{"formula": "Al4 Ga1 Pd3 Sr2", "sg": "P-4m2", "xc": "DFT (r2SCAN)", "plasma frequency [eV]": 4.65, "rms Fermi velocity [×10⁵ m/s]": 5.43, "resistivity times mean free path [×10⁻¹⁶ Ω m²]": 13.4, "lowest plasma frequency [eV]": 3.23, "highest plasma frequency [eV]": 5.22, "resistivity times mean free path along best axis [×10⁻¹⁶ Ω m²]": 10.6}